Calculated properties

H-occupied O vacancy in amorphous In-Nb oxide with In:Nb = 5:1, per-site values, averaged by HSE06 (remark: a learned potential made the glass; not checked against measurements; leaves out levels buried in the valence band, so may be too shallow; some of its traps are shallow in r2SCAN, and may ionise in a larger cell) -> occupied KS defect level relative to the CBM, charge state -1 -0.87 eV
interstitial hydrogen in amorphous indium silicon zinc oxide (In:Si:Zn = 3:1:2), per-site values, averaged by r2SCAN (remark: a learned potential made the glass; not checked against measurements; leaves out levels buried in the valence band, so may be too shallow; some of its traps are shallow in r2SCAN, and may ionise in a larger cell) -> occupied single-particle defect level vs. conduction band minimum, q = -1, hydroxyl adjacent to two trapped electrons -0.37 eV